r2SCAN meta-GGA gives Pd1 Ti1 Zr1 (space group P4/nmm, no. 129) ((001) in-plane biaxial strain of +0.8%) a strain normal to the (001) plane of -1.212 %.

DFT (PBEsol) gives C2 N1 O3 Y6 (space group C2/m, no. 12) (under 6 GPa) a lowest optical phonon at the zone centre (negative if imaginary) of 152.9 cm⁻¹.

TASK predicts that Re3 S3 Se2 Te1 (space group P3m1, no. 156) has a magnetic moment of 0.31 μB/atom.

HISS gives NbMoB2 (space group Pmc21) a density of states within about 0.2 eV of the Fermi level of 0.313 states/eV per atom.

r2SCAN meta-GGA gives Fe2 Ga1 V1 (space group P4/mmm, no. 123) (remark: without LO-TO splitting) a highest zone-center phonon of 333 cm-1.

TPSS predicts that Ag1 Pd1 Rh1 Ta1 (space group Pmmm, no. 47) (remark: doubtful: it includes the strain energy of another functional's geometry) has a formation energy of -0.12 eV/atom.

HSE06 hybrid DFT predicts that Ag2 Al3 Cu1 (space group Pm, no. 6) has a density of states within about 0.2 eV of the Fermi level of 0.242 states/eV per atom.

r2SCAN meta-GGA predicts that Ca2 O1 S1 (space group R3̄m, no. 166) has an electron effective mass of 0.49 m_e.